La2Mg4IrAu (space group Amm2, orthorhombic) by r2SCAN → Fermi-level DOS including spin-orbit effects 0.51 per eV per atom
VCu3Au12 (space group P4/mmm, tetragonal) by r2SCAN → Fermi-level DOS including spin-orbit effects 0.43 per eV per atom
Sr3Au4Zn2In2 (space group P-3m1) by r2SCAN → Fermi-level DOS including spin-orbit effects 0.51 per eV per atom
BaIrSi (space group Cmce, orthorhombic) by r2SCAN → Fermi-level DOS including spin-orbit effects 0.36 per eV per atom
Pb2SbBr (space group R-3m, rhombohedral) by r2SCAN+rVV10 → Fermi-level DOS including spin-orbit effects 0.03 per eV per atom
Hf2Nb3Ge4 (space group Pnma, orthorhombic) by r2SCAN → Fermi-level DOS including spin-orbit effects 0.40 per eV per atom
Ca4AuSn3 (space group Pmm2) by r2SCAN → Fermi-level DOS including spin-orbit effects 0.53 per eV per atom
CrRh4Ir (space group Cmmm, orthorhombic) by r2SCAN → Fermi-level DOS including spin-orbit effects 0.89 per eV per atom, binding energy per atom relative to free atoms (SOC included) 5.28 eV per atom
Zr5Pb3Ge (space group P63/mcm, hexagonal) by r2SCAN → Fermi-level DOS including spin-orbit effects 0.56 per eV per atom
Co4NiPt3 (space group Immm, orthorhombic) by r2SCAN → Fermi-level DOS including spin-orbit effects 0.75 per eV per atom, binding energy per atom relative to free atoms (SOC included) 4.92 eV per atom
Ni2AuZn4 (space group I4/mmm, tetragonal) by r2SCAN → Fermi-level DOS including spin-orbit effects 0.37 per eV per atom
Na2TlCaF8 (space group Pmmm, orthorhombic) by r2SCAN → Fermi-level DOS including spin-orbit effects 0.34 per eV per atom